Computed values

Hg3AsS4Cl (space group P63mc) / optB86b-vdW / formation energy -0.28 eV per atom